Formula	Symmetry	Theory	Result
CsBaAu2Al	Cmcm	r2SCAN meta-GGA	formation enthalpy -0.48 eV per atom
LiB6C	Amm2	r2SCAN meta-GGA	formation enthalpy -0.20 eV per atom
ThNb2C3	Immm	DFT (PBEsol)	density 9.17 g/cm^3; signed distance to the hull of all other phases (positive above) 17 meV per atom; N(E_F) 0.28 per eV per atom
NaNbN2	C2/c	r2SCAN meta-GGA	density 4.92 g/cm^3; signed distance to the hull of all other phases (positive above) -146 meV per atom; cohesive energy 5.27 eV per atom